First-principles data

At the PBE level, AuSbS2 (C2/m) shows an average S-site bond length (6 nearest neighbors) of 2.826 Å. According to PBEsol, PbGe3S4 (Cm, #8) has an average S-site bond length (6 nearest neighbors) of 2.862 Å.